At the r²SCAN level, Pd₃Ag (space group Imm2, orthorhombic) shows an interband imaginary permittivity ε″ at 0.5 eV of 76, an interband imaginary permittivity ε″ at 0.75 eV of 46, an interband imaginary permittivity ε″ at 1 eV of 35, an interband imaginary permittivity ε″ at 1.25 eV of 29, an interband imaginary permittivity ε″ at 1.5 eV of 24 and an interband imaginary permittivity ε″ at 2 eV of 16.

At the r2SCAN+rVV10 level, C₁₇H₁₅BrO (space group C2, monoclinic) shows a bulk modulus B_0 of 12 GPa.

At the r²SCAN level, EuAuAs (space group P6₃/mmc, hexagonal) shows an unscreened Drude ħω_p of 1.45 eV, a smallest eigenvalue of the unscreened plasma frequency tensor of 0.66 eV, a lowest-energy plasmon of 13.19 eV, an α_s (opaque sample) of 58 %, a fraction of daylight transmitted by a 10-nm-thick film of 26 % and a hyperbolic bandwidth of 0.00 eV.

At the r2SCAN+rVV10 level, Ca8AsP3Br4 (space group R-3m) shows an arsenic electric field gradient (V_zz) of 3.70 ×10²¹ V/m², an EFG asymmetry parameter η at the As site of 0.00, a magnitude of C_Q(As) of 27.8 MHz, a highest As NQR frequency of 13.9 MHz, a phosphorus electric field gradient (V_zz) of 1.59 ×10²¹ V/m² and an EFG asymmetry parameter η at the P site of 0.21.

At the r2SCAN+U level, Sr2CaPuO6 (space group P21/c) shows a first-neighbor distance r(Pu–O) of 2.05 Å, a first-neighbor distance r(Ca–O) of 2.32 Å and a first-neighbor distance r(Sr–O) of 2.49 Å.

According to r2SCAN+rVV10, CuTe2 (space group Pnnm) has a hyperbolic bandwidth of 0.00 eV and an average interband ε₂ between 800 and 2500 nm of 19.

According to r2SCAN+U shifted to the HSE06 gap, Mn₁₂O₇F₁₇ (space group P1, triclinic) has a theoretical absorption onset relative to the band gap of 0.15 eV, an energy at which direct absorption first reaches 10 per micrometre of 1.34 eV and an ideal solar cell efficiency for a 0.5 μm thick absorber with direct absorption only of 28.8 %.

According to HSE, K2IrBr2Cl4 (space group I4/mmm) has a theoretical smallest valence-to-conduction band separation at the same k-point of 1.20 eV.

According to r²SCAN, Ag₅SbO₅ (space group C2/m, monoclinic) has an antimony electric field gradient (V_zz) of 11.7 ×10²¹ V/m², an EFG asymmetry parameter η at the Sb site of 0.28, a magnitude of C_Q(Sb) of 153 MHz and a highest Sb NQR frequency of 45.3 MHz.

At the r²SCAN level, Pd8ZnAl2 (space group C2/m) shows a volume per atom of 14.5 Å³ per atom.

At the r²SCAN level, Sr₂Ag₂RuO₆ (space group C2/m, monoclinic) shows a silver electric field gradient (V_zz) of -20.1 ×10²¹ V/m², an EFG asymmetry parameter η at the Ag site of 0.09, a strontium electric field gradient (V_zz) of 6.60 ×10²¹ V/m², an EFG asymmetry parameter η at the Sr site of 0.13, a magnitude of C_Q(Sr) of 48.7 MHz and a highest Sr NQR frequency of 8.10 MHz.

According to r²SCAN, Ni₃Sn (space group P6₃/mmc, hexagonal) has a real part of the dielectric function at 633 nm of -6.0 and an imaginary permittivity ε″ at 633 nm of 18.